## amorphous InGaZnO₄ with 6.9 OH groups per square nanometer, reaction O-TaCl4* + H2O → O-TaCl3(OH)* + HCl (co-reactant's ligand exchange; following O-H* + TaCl5 → O-TaCl4* + HCl; the grafted Ta is bonded to one O and one OH of the surface), 1.16 nm² cell
RPBE//r²SCAN+rVV10 results
remark: r2SCAN+rVV10 missed its lab check on barriers; a higher saddle may lie on the way; one patch of a glass that a learned potential made
transition state energy with respect to the isolated reactants: 0.54 eV
reverse reaction barrier, largest minimum-to-saddle-point rise: 0.55 eV

## hydroxylated monoclinic HfO₂(1̄11) with 2.3×10¹⁴ cm⁻² terminal and 2.3×10¹⁴ cm⁻² bridging OH groups, reaction Co(CO)3(NO) → Co(CO)2(NO)* + CO (neutral ligand's displacement), 1.31 nm² cell
ωB97M-V//r²SCAN+rVV10 results
remark: not checked against measurements; a higher saddle may lie on the way; its electronic state is in doubt
transition state energy with respect to the isolated reactants: -0.13 eV
Ea,rev (from adsorbed products): 0.23 eV

## a-SiOₓ (x = 1.75, Si₄₀O₇₀ model), reaction Si-O + H2 → Si-H + H-O of one molecule with one Si-O bond, at one 1.61 Å bond picked as typical, with the attacked Si bonded to 4 O, and the leaving O to 2 Si at an angle of 123° to the bond
r²SCAN on r²SCAN+rVV10 geometries results
remark: barely checked against measurements; the glass is a bond-switching model; probably about 0.2 eV too low, to judge by coupled cluster on molecules; the highest of 2 saddles
ΔE‡ (relative to the separated gas molecule and glass): 2.85 eV
reaction barrier measured from the molecule's most stable state beside the bond: 2.86 eV

## GeSe with an amorphous structure, reaction Ge-Ge + H2S → Ge-SH + H-Ge of one molecule with one Ge-Ge bond, at one 2.6 Å bond picked for a low transition state, with the attacked Ge bonded to 2 Se and 1 Ge, and the leaving Ge to 2 Se and 2 Ge at angles of 103°, 110° and 127° to the bond
r²SCAN+rVV10 results
remark: barely checked against measurements; a learned potential made the glass; other bonds change too; probably about 0.2 eV too low, to judge by coupled cluster on molecules; includes a lasting rearrangement of the glass
ΔE‡ (relative to the separated gas molecule and glass): 0.87 eV

## HfAl₂O₅ with an amorphous structure, reaction Al-O + H2 → Al-H + H-O of one molecule with one Al-O bond, mean over 3 typical bonds
rev-vdW-DF2 on r²SCAN+rVV10 geometries results
remark: barely checked against measurements; a learned potential made the glass; probably about 0.2 eV too low, to judge by coupled cluster on molecules; the search is unsure in glasses with a metal; many such bonds gave no path; at some sites the attacked bond doesn't fully break
ΔE‡ (relative to the separated gas molecule and glass): 2.66 eV

## amorphous Si₂N₂O with NH₂, OH and NH surface densities of 1.7, 3.4 and 3.4 nm⁻², respectively, etch step (*NH)2(*O)SiF + HCl(g) → (*NH)2SiClF + *OH (HCl breaking the Si-O back bond), at the Si that starts bonded to F at 1.59, O at 1.64, N at 1.69 and N at 1.71 Å, whose 1.64 Å bond breaks, 1.18 nm² cell
rev-vdW-DF2//r²SCAN+rVV10 results
remark: r2SCAN+rVV10 missed its lab check on barriers; a higher saddle may lie on the way; its edge-sharing tetrahedra may be unusually reactive; one patch of a glass that a learned potential made; one site of one small amorphous model; the surface is metastable, as it has a lower form
barrier height relative to the separated reactants: 0.94 eV
activation energy of the reverse reaction: 1.09 eV

## Si₄₀C₄₄H₆₀ model of a-SiC:H at 42 at% H, reaction Si-H + CH3OH → Si-OCH3 + H2 of one molecule with one Si-H bond, mean over 3 typical bonds
r²SCAN+rVV10 results
remark: barely checked against measurements; the glass is a bond-switching model; probably about 0.2 eV too low, to judge by coupled cluster on molecules
ΔE‡ (relative to the separated gas molecule and glass): 2.49 eV
reaction barrier measured from the molecule's most stable state beside the bond: 2.30 eV

## amorphous Y2O3, reaction Y-O + H2 → Y-H + H-O of one molecule with one Y-O bond, at one 2.29 Å bond picked for a low transition state, with the attacked Y bonded to 6 O, and the leaving O to 3 Y at angles of 104° and 151° to the bond
rev-vdW-DF2 on r²SCAN+rVV10 geometries results
remark: barely checked against measurements; a learned potential made the glass; probably about 0.2 eV too low, to judge by coupled cluster on molecules; the search is unsure in glasses with a metal; the attacked bond doesn't fully break
ΔE‡ (relative to the separated gas molecule and glass): 0.35 eV

## a-SiO₂ (normal density, bond-switching model), reaction Si-O + HCl → Si-Cl + H-O of one molecule with one Si-O bond, lowest found in a search over such bonds
r²SCAN+rVV10 results
remark: barely checked against measurements; the glass is a bond-switching model; probably about 0.2 eV too low, to judge by coupled cluster on molecules; the attacked bond doesn't fully break
ΔE‡ (relative to the separated gas molecule and glass): 0.47 eV

## amorphous HfSiO4, reaction Hf-O + CH3OH → Hf-OCH3 + H-O of one molecule with one Hf-O bond, lowest found in a search over such bonds
PBE0-D3(BJ) on r²SCAN+rVV10 geometries results
remark: barely checked against measurements; a learned potential made the glass; probably about 0.2 eV too low, to judge by coupled cluster on molecules; the search is unsure in glasses with a metal
ΔE‡ (relative to the separated gas molecule and glass): -0.56 eV

## organosilicate glass (SiCOH) with one methyl group to each Si (modelled as Si22C22O33H66), reaction Si-CH3 + CH3OH → Si-OCH3 + CH4 of one molecule with one Si-CH3 bond, at one 1.84 Å bond picked as typical, with the attacked Si bonded to 3 O and 1 C, and the leaving C to 3 H and 1 Si at angles of 110°, 111° and 112° to the bond
r²SCAN on r²SCAN+rVV10 geometries results
remark: barely checked against measurements; the glass is a bond-switching model; probably about 0.2 eV too low, to judge by coupled cluster on molecules
ΔE‡ (relative to the separated gas molecule and glass): 2.13 eV
reaction barrier measured from the molecule's most stable state beside the bond: 1.87 eV

## H/Si(111) at a coverage of one H on every top-layer Si atom, etch step (*Si)3SiH + Br(g) → (*Si)3Si• + HBr(g) (Br• taking H), 1.15 nm² cell
r²SCAN+rVV10 results
remark: this method missed its lab check on barriers; a barrierless path may exist; semilocal DFT tends to lower or remove radicals' barriers; the saddle may be that of another motion; without the halogen atom's spin-orbit coupling
barrier height relative to the separated reactants: -0.81 eV